DFT results

* bare NiAl(110), surface Ni atom (bonded to 6 Al and 3 Ni, and to S of the adsorbate; 0.1 Å below the adsorbate-free surface's top heavy atom; one of 2 alike) beside adsorbed atomic S, coverage 1.08 per nm²: r²SCAN+rVV10 minimum bond distance r_min(Ni–Al) 2.35 angstrom, longest Ni–Al bond length 2.59 angstrom, shortest Ni–Ni bond 2.71 angstrom, max. Ni-Ni bond distance 2.81 angstrom, substrate–adsorbate bond distance d(Ni–S) 2.25 angstrom